Computed values

Crystal & Symmetry & Case & Theory & Remark & Result \\
\hline
alpha-quartz silica & P3_221 & scandium replacing silicon, charge +1, spin 1, about C1 symmetry, nucleus: Sc with 5 O at 1.85 to 2.32 Å, part of the defect, 3.27 Å from the atom with the most spin & r2SCAN on HSE06 geometries & not checked against measurements; a lower, rearranged state exists & ⁴⁵Sc quadrupolar coupling constant CQ 36.3 MHz \\
diamond cubic silicon & Fd-3m & scandium at a substitutional site, charge 0, spin 1/2, about Cs symmetry, nucleus: Sc with 4 Si at 2.61 to 2.67 Å, part of the defect, 2.67 Å from the atom with the most spin & HSE06 & not checked against measurements; sensitive to the k-mesh & ⁴⁵Sc quadrupolar coupling constant CQ 2.35 MHz; electric field gradient asymmetry parameter 0.69 \\